r²SCAN gives a v_Ti× center in Hf₂TiInN in P4/mmm, #123 (30-atom cell) a calculated electronic gap between occupied and empty levels of 0.000 eV.
r2SCAN+rVV10 predicts that the (110) surface of Ni4Si in I4/m (7.7 Å film) has an electron work function of 4.49 eV.
GGA-PBEsol gives the (100) surface of Ag5SF4 in I4/m (7.8 Å film) a mean nearest-neighbour distance of 2.281 Å, a film thickness (nucleus to nucleus) of 6.775 Å and a minimum atomic pair distance r_min of 2.186 Å.
r²SCAN gives Y₂Ge in P31m, #157 a length of lattice vector a of 7.920 Å and a unit-cell edge length c of 4.268 Å.
HISS gives the (010) surface of Ga2AlNAs2 in Cm (5.6 Å film) an ionisation energy of 5.87 eV.
LDA (VWN) gives HgTl in Pm3̄m, #221 a density of states N(E) averaged over approximately E_F ± 0.2 eV of 0.523 states/eV per atom and an average Fermi velocity of 11.00 10⁵ m/s.
r²SCAN gives SnGe3S2TeSe in Cm (remark: doubtful: it includes the strain energy of another functional's geometry) an energy relative to the composition-weighted average of SnGe₃S₂Se₂ and SnGe₃S₂Te₂ in their R3m forms of 2.933 meV/atom.
PET-MAD-S 1.6 (machine-learned potential) predicts that HfNbCN in P3m1, #156 has a lowest ω_opt(Γ) (< 0 if imaginary) of 93.24 1/cm.
GGA-PBEsol gives a v_Ge× center in BaZn₂AlGe in I4mm, #107 (25-atom cell) a density of states N(E) averaged over approximately E_F ± 0.4 eV of 0.367 states/eV per atom.
TM predicts that a Ti_Te× center (3-fold site) in Ti₄SnTe₈ in I4̄m2, #119 (26-atom cell, from the pure elements) (remark: doubtful: it includes the strain energy of another functional's geometry) has a defect formation enthalpy ΔH_f of 3.60 eV.
HSE06 predicts that Cd₄ZnSe₃STe in C2, #5 (remark: doubtful: it includes the strain energy of another functional's geometry) has an energy relative to the composition-weighted average of Cd₄ZnS₄Te and Cd₄ZnSe₄Te in their Imm2 forms of 2.342 meV/atom.
GGA-PBEsol predicts that GaAs in P42/mnm has a formation enthalpy of -0.23 eV per atom. In the lab, GaAs (F-43m) shows a formation enthalpy of -71 kJ/mol (298 K).